First-principles data

* BaO7Rb2Ta2 in I4/mmm: LDA mean atomic volume 14.7 Å³/atom
* C2SiTi4 in Cmcm: r2SCAN+rVV10 enthalpy of formation -0.90 eV per atom
* BaSr11Lu24O48 in Imm2: HSE06 calculated energy gap including spin-orbit interaction 4.66 eV
* Ba2SiTe4 in P21/m: r2SCAN+rVV10 enthalpy of formation -1.28 eV per atom
* Ga4Bi3As in I-42m: r2SCAN+rVV10 net spin moment 0.00 Bohr magnetons per atom
* Ta5W4 in I4/mmm, (112) surface: r²SCAN surface energy per unit area 3.14 J m-2
* O8Ra6V in Fm-3m: r²SCAN density ρ 7.77 g/cm³, energy relative to the most stable decomposition products 208 meV per atom, cohesive energy E_c 4.91 eV per atom, density of states at the Fermi level 0.28 per eV per atom
* BiRhSe in P213: r²SCAN mean atomic volume 21.2 Å³/atom
* Tm2TiO5 in Pnma: the free ion's multiplets 300 K effective moment of the f-block ion in the free-ion limit 7.6 μB
* Ba4O3 in R-3m: r2SCAN+rVV10 enthalpy of formation -2.38 eV per atom
* Ga3GeNi2 in R3m: r²SCAN shear modulus μ 45 GPa, elastic modulus (E) 121 GPa
* Pd3Pb in Pm-3m: PBEsol net spin moment 0.00 Bohr magnetons per atom